| crystal | symmetry | system | method | remark | result |
|---|---|---|---|---|---|
| orthorhombic Ti$_{3}$CoPd$_{2}$Ge$_{3}$ | Amm2 | - | r2SCAN | doubtful: it includes the strain energy of another functional's geometry | formation energy -0.64 eV per atom |
| monoclinic H$_{2}$CoO$_{2}$ | C2/m | - | r2SCAN | - | largest spin moment on one atom 2.583 μB |
| triclinic Sn$_{3}$Se$_{2}$S$_{4}$ | P$\bar{1}$ | ultrathin sheet, 2 layers thick | LDA | - | electron affinity 5.54 eV |
| Pb$_{3}$Si$_{2}$C$_{3}$ | - | neutral V$_\text{C}$ defect (site 2 of 3) in a sheet, 32-atom supercell, elemental reference states | PET-MAD-S 1.6 (machine-learned potential) | - | formation energy -2.39 eV |
| GeSiN2O | P21 | (100) surface, 14.5 Å film | PBE0@PBE | - | ionization potential 8.14 eV |
| CaLi$_{2}$ | - | (10$\bar{1}$0)-cut slab, around 11 Å in thickness | PBEsol | - | density of states within about 0.2 eV of the Fermi level 0.768 states/eV per atom |
| orthorhombic LaTh$_{3}$Zn$_{2}$ | Fmm2 | - | PET-MAD-S 1.6 (machine-learned potential) | - | volume 27.2 Å³ per atom |
| rhombohedral Ga$_{5}$AlN$_{6}$ | R3 | O$_\text{N}$ defect (site 4 of 4), dopant: O, 8.33% | PBE | - | lattice constant a 5.578 Å; lattice constant c 15.75 Å; mean distance from the doped site to its 4 nearest neighbours 2.037 Å; change in volume per atom 1.905 % |